First-principles data

Within HISS, the point defect Al<sub>i</sub> in w-AlN (net spin 1 μB at charge +2 and 0 μB at charge +1) (remark: one charge is never the lowest (negative U); such values missed their lab check) is found to have an E(q = +2, R<sub>eq</sub> of q = +1) − E(q = +2, R<sub>eq</sub> of q = +2) of 1.39 eV, a S<sub>HR</sub> in charge state +2, from the geometry of charge state +1 of 39, an effective vibrational quantum ħΩ at charge +2 along the generalized coordinate Q between charge states +2 and +1 of 32 meV, an E(q = +1, R<sub>eq</sub> of q = +2) − E(q = +1, R<sub>eq</sub> of q = +1) of 1.38 eV, a S<sub>HR</sub> in charge state +1, from the geometry of charge state +2 of 39 and an effective vibrational quantum ħΩ at charge +1 along the generalized coordinate Q between charge states +2 and +1 of 32 meV.
The reaction LaCl3(py)2* + 3 H* (on O) → La vacancy holding 3 H + LaCl3(py)2(g) (py = pyridine) at a top La atom (originally bonded to 6 O) on bare (0001) surface of hexagonal La<sub>2</sub>O<sub>3</sub> (1.20 nm² cell) was studied in rev-vdW-DF2//r²SCAN+rVV10 (remark: not checked against measurements; a state may be metastable), where its ΔE<sub>des</sub> of the etch product equals 2.95 eV.